Simulation summary

Calculations on CuBe₃ in P6₃/mmc with linear response in PBEsol yield a λ_ep of 0.43.
With r2SCAN meta-GGA, we obtain for Rb₃MoN₃ in Cmcm a volume per atom of 26.0 Å³/atom.
Calculations on Pb₃(CN₂)S₂ in C2/m with r2SCAN+rVV10 yield a mass density of 7.27 g cm⁻³ and a cohesive energy of 4.39 eV per atom.
With r2SCAN, on the structure from HSE06, we obtain for PbTi(BO₃)₂ in R3̄ an electronic contribution to the dielectric constant (r2SCAN) of 4.65.
With r2SCAN meta-GGA, we obtain for SrCu₂O₄ in Fmmm (temperature: 300) a κ_L along the highest-κ direction at 300 K (r2SCAN, BTE) of 28.82 W/mK, a lattice contribution to the thermal conductivity at 300 K (directional average, single isotope per element, r2SCAN + BTE) of 13.29 W/mK, a τ_4ph⁻¹/τ_tot⁻¹ for heat-carrying modes (r2SCAN-BTE, T = 300 K) of 9 % and a phonon mean free path at 50% cumulative lattice thermal conductivity at 300 K (BTE, r2SCAN) of 16.2 nm.
With G0W0 with spin-orbit coupling, we obtain for SrSnS₂ in Pm a calculated band-gap energy of 1.20 eV.
Calculations on AgInSn₂S₄ in C2/m with r2SCAN+rVV10 yield a net spin moment of 0.00 μ_B/atom.
With r2SCAN+rVV10, we obtain for CsAsO₂ in Pbcm a calculated band-gap energy of 4.17 eV.
With linear response in PBEsol, we obtain for Ta2Nb in Fmmm a λ_ep of 1.04.
With derived from r2SCAN and from Eliashberg theory (on PBEsol's linear response), we obtain for ZrRhGe in P6̄2m a thermodynamic critical field H_c at 0 K of 80 mT.
With phonons alone in PBEsol, at 300 K, we obtain for Ca₂Pt in Fm3̄m an electron λ_mfp(300 K) of 35.8 nm.
Calculations on Y₂Mg₂Ru in I4/mmm (wavelength: 633, thickness: 10) with r2SCAN, for the best-conducting or the mean polarisation yield a ħω_p of the lowest plasmon (most conductive polarisation or polarisation average) of 11.89 eV.